HSEsol gives Mg2YSbO6 [R3] (+1.2% shear strain between [0001] and [1-100]) an electron band mass of 0.42 m_e.
GGA-PBEsol gives LiICl2 [P63/mmc] an electron band mass of 0.50 m_e.